YGa3 (No. 221), under biaxial strain of -3% in the (001) plane | PBEsol (remark: without LO-TO splitting) | highest Γ-point phonon frequency 234 cm⁻¹